DFT results

HSE06 run on wurtzite ZnO with Hf on 4.17% of the cation sites and compensating vacancies on 4.17% of the cation sites, stress-free, one quasi-random Zn44Hf2O48 cell (remark: not checked against measurements) finished: lattice parameter a = 3.271 Å, lattice constant c = 5.181 Å
r²SCAN ΔSCF on r²SCAN+rVV10 geometries run on hydroxylated wurtzite ZnO(0001), with 5.6 bridging OH per nm², C atom (in CH3; bonded to 3 H, and to Zn of the surface) of reacted InMe3 (split into C2H6In (on O) and CH3 (on Zn)), coverage 0.92 per nm² (remark: its lab check passed, but had no case like this; the slab has an unscreened polarization field; the slab's own field lowers the top's lines by roughly 0.2 eV against the substrate's; other products may be lower) finished: C 1s XPS peak position on a binding-energy scale zeroed at the adsorbate-free surface's vacuum level and calibrated with one measured line = 286.13 eV
PBEsol + Boltzmann transport run on Al-terminated fluorite PtAl2(111) with a flat, clean surface, terminated with the top layer 0.85 Å above the next ((Pt)) layer, (1×1) surface cell (remark: the same calculation in r2SCAN missed its lab check on pure metals) finished: drift-momentum loss fraction 1 − p on electron scattering (specular = 0) = 0.718, thickness-normalized surface resistivity contribution, Δρ·t per surface, thick film = 11.24 μΩ cm nm, non-specularity 1 − p of electron scattering, unrelaxed geometry (0 if specular) = 0.721, (ρ_film − ρ_0)·t/2 for a thick film with two identical, totally diffuse surfaces = 15.66 μΩ cm nm
rev-vdW-DF2 run on the reaction Rh(CH2CHCH2)2* → Rh(CH2CHCH2)* + CH2CHCH2* on Si-terminated MnP-type RhSi(011) (axes b < a < c) (remark: this method missed its lab check) finished: energy barrier for the surface reaction from the adsorbed initial state = 0.49 eV
r²SCAN+rVV10 run on a 3-atom Pt cluster on bare α-Al2O3(0001), lowest flat-lying form (remark: the flat form isn't level) finished: smallest Pt-Pt separation within the cluster = 2.43 Å, closest contact with a surface O atom = 2.10 Å, Σq_Bader over the cluster atoms = -0.47 e, net Hirshfeld spin moment of the cluster = 1.7 μB, energy to detach the cluster from the support with its shape held frozen (positive if bound) = 4.48 eV
r²SCAN run on amorphous InGaZnO4 of low density (5.53 g/cm³), O atom (bonded to 1 In and 3 Zn; 2.46 Å from the defect) at an O vacancy holding one H (charge +1; as H on metal; the missing O was bonded to 1 Ga and 2 Zn; nearest metals Ga at 1.7 Å, Zn at 1.8 Å, Zn at 2.4 Å, Zn at 3.3 Å and Zn at 3.4 Å) (remark: not checked against measurements; a learned potential made the glass; without the cell's charged background, about 0.2 eV higher per unit of positive charge; with the core hole its sign may differ) finished: initial-state O 1s core-level binding energy shift relative to the O average in the defect-free film = -0.06 eV, initial-state O 1s core-level shift (CLS) from the same atom's binding energy in the pristine structure = 0.34 eV
r²SCAN run on substitutional N on the O site in amorphous In-Ga-O (In:Ga = 1:2), at the oxygen site whose three bonds to gallium measured 1.87, 1.88 and 2.04 Å before defect formation (remark: a learned potential made the glass; not checked against measurements, and a related check on crystals missed; one site in one model) finished: transition level ε(+1/-1) measured from the VBM = 1.17 eV
LDA run on polar orthorhombic HfO₂ with Sn substituting for 25% of the cations, σ = 0, single SQS configuration, Hf₂₄Sn₈O₆₄ (remark: not checked against measurements) finished: polycrystalline bulk modulus in the Hill approximation = 190 GPa, shear modulus G (VRH) = 108 GPa
r²SCAN run on amorphous In-Ga-Zn oxide (In:Ga:Zn = 1:4:1), O atom (bonded to 1 In, 1 Ga and 1 Zn; 2.76 Å from the defect) at an O vacancy holding two H (charge +2; as one H on metal and a hydroxyl; the missing O was bonded to 3 Ga; nearest metals Ga at 1.8 Å, Ga at 2.4 Å, Ga at 2.8 Å, Ga at 2.9 Å and Ga at 3.1 Å) (remark: not checked against measurements; a learned potential made the glass; without the cell's charged background, about 0.2 eV higher per unit of positive charge; with the core hole its sign may differ) finished: initial-state O 1s core-level binding energy shift relative to the O average in the defect-free film = -0.28 eV, initial-state O 1s core-level shift (CLS) from the same atom's binding energy in the pristine structure = 0.04 eV
optB88-vdW//rev-vdW-DF2 run on MoI₄* + SiH₃* → MoI₃* + SiH₃I* step on the (110) surface of Mo₃Si with Si termination (remark: this method puts whole depositions too far uphill) finished: surface reaction energy ΔE, each adsorbate in its own cell = -0.60 eV
r²SCAN + T-matrix and Boltzmann transport run on alpha-gallium(III) oxide [R3̄c, rhombohedral], P incorporated on the Ga sublattice (P_Ga), N_defect = 1e20 cm^-3, charge state +2, free-carrier scattering omitted (remark: this method missed its lab check on dopants that give free carriers) finished: mode-averaged phonon scattering rate at 1.5 THz due solely to defect-induced mass disorder = 0.071 ns⁻¹, mode-averaged phonon scattering rate at 2 THz due solely to defect-induced mass disorder = 0.23 ns⁻¹, mode-averaged phonon scattering rate at 3 THz due solely to defect-induced mass disorder = 1.3 ns⁻¹, mode-averaged phonon scattering rate at 4 THz due solely to defect-induced mass disorder = 6.9 ns⁻¹, mode-averaged phonon scattering rate at 6 THz due solely to defect-induced mass disorder = 29 ns⁻¹, mode-averaged phonon scattering rate at 8 THz due solely to defect-induced mass disorder = 40 ns⁻¹
rev-vdW-DF2 run on BN* → B* + N* on Ru(0001) finished: B-N bond length in the transition state (breaking bond) = 2.05 Å, magnitude of the imaginary vibrational wavenumber at the saddle point, slab kept rigid = 380 cm-1, net QTAIM charge on the adsorbate in the transition state = -0.68 e, ΔZPE‡ (forward) = -0.04 eV